Calculated properties

r2SCAN run on ordered Ti0.5Zr0.5VSi in I4mm finished: density of electronic states g(E) within roughly 0.2 eV on either side of the Fermi level = 0.516 states/eV per atom
r2SCAN run on Lu4Au3Li in P4/mmm, on the lattice of Y4Au3Li finished: density of electronic states g(E) within roughly 0.2 eV on either side of the Fermi level = 0.522 states/eV per atom
PBEsol+SOC run on TaMo4CN4 in P3m1 finished: density of electronic states g(E) within roughly 0.2 eV on either side of the Fermi level = 0.398 states/eV per atom
mTASK run on Mg2CoSn in P63/mmc finished: density of electronic states g(E) within roughly 0.2 eV on either side of the Fermi level = 0.514 states/eV per atom
r2SCAN run on AuCu in P-6m2 finished: density of electronic states g(E) within roughly 0.2 eV on either side of the Fermi level = 0.297 states/eV per atom, average band velocity magnitude at EF = 11.48 10⁵ m/s, directionally averaged bare plasma frequency = 8.470 eV, bare in-plane plasma frequency ωp,ab = 8.407 eV, ωp ∥ c = 8.593 eV, ρ × λ (directional average) = 8.205 10⁻¹⁶ Ω m²
GAM run on L12 VPt3, uniaxial strain ε = +3% along [001] finished: density of electronic states g(E) within roughly 0.2 eV on either side of the Fermi level = 1.251 states/eV per atom, average band velocity magnitude at EF = 2.180 10⁵ m/s, spin polarization near the Fermi level = 75.98 %, highest spin magnetic moment among all atomic sites = 1.617 μB, E_strain = 7.864 meV/atom, tension-positive uniaxial stress = 5.714 GPa [experiment: unstrained VPt3 (phase not stated): ordered moment = 1 μB (for V, 1.7 K, atomically ordered)]
LDA run on YAgGa in P63/mmc finished: density of electronic states g(E) within roughly 0.2 eV on either side of the Fermi level = 0.567 states/eV per atom
PBEsol run on Ca3Ag2Si in P4/mmm finished: density of electronic states g(E) within roughly 0.2 eV on either side of the Fermi level = 0.485 states/eV per atom, directionally averaged bare plasma frequency = 5.392 eV, bare in-plane plasma frequency ωp,ab = 5.914 eV, ωp ∥ c = 4.158 eV, ρ × λ (directional average) = 12.89 10⁻¹⁶ Ω m², resistivity–mean free path product in the basal plane = 10.38 10⁻¹⁶ Ω m²
HSE06 run on NbMo2Se2Te4 in P3m1, -3% equibiaxial strain in (0001) finished: density of electronic states g(E) within roughly 0.2 eV on either side of the Fermi level = 0.415 states/eV per atom
LDA run on Ta2V3Mn in R-3m finished: density of electronic states g(E) within roughly 0.2 eV on either side of the Fermi level = 0.470 states/eV per atom
r2SCAN run on Hf4N in Cmmm finished: density of electronic states g(E) within roughly 0.2 eV on either side of the Fermi level = 0.386 states/eV per atom, directionally averaged bare plasma frequency = 2.737 eV, ρ × λ (directional average) = 27.05 10⁻¹⁶ Ω m²
HSE12s run on GeNb3C3Sn in Pmm2, +1.5% equibiaxial strain in (001) finished: density of electronic states g(E) within roughly 0.2 eV on either side of the Fermi level = 0.389 states/eV per atom
r2SCAN run on SnSTe in C2/m, -1.6% equibiaxial strain in (100) finished: density of electronic states g(E) within roughly 0.2 eV on either side of the Fermi level = 0.172 states/eV per atom
HSE06 run on NbZrCN in R3m finished: density of electronic states g(E) within roughly 0.2 eV on either side of the Fermi level = 0.282 states/eV per atom, average band velocity magnitude at EF = 7.590 10⁵ m/s
r2SCAN-L run on Mo6SiAs in Pm-3 finished: density of electronic states g(E) within roughly 0.2 eV on either side of the Fermi level = 0.504 states/eV per atom
LDA run on Sn2Cd3SeTe4 in R-3m (remark: doubtful) finished: density of electronic states g(E) within roughly 0.2 eV on either side of the Fermi level = 0.254 states/eV per atom